crystal  symmetry  functional  spectral width of the hyperbolic regime [eV]
AlNi$_8$  I4/mmm, #139  DFT-r2SCAN  0.00
orthorhombic Ag$_3$Sn  -  DFT-r2SCAN  0.00
Bi6TaO12  R-3  DFT-r2SCAN  0.15
B$_3$MoNb  Cmcm, #63  DFT-r2SCAN  0.00
PdSZr$_3$  Cmcm, #63  DFT-r2SCAN  0.00
AgSe$_3$Y$_4$  Cmmm, #65  DFT-r2SCAN  0.00
Co$_8$Ir  I4/mmm, #139  DFT-r2SCAN  0.00
DyRh4B4  No. 137  DFT-r2SCAN  0.00
Cu$_5$Ga$_2$Pd  Pbam, #55  DFT-r2SCAN  0.00
GeMg$_2$Ru  P6$_3$/mmc, #194  DFT-r2SCAN  0.16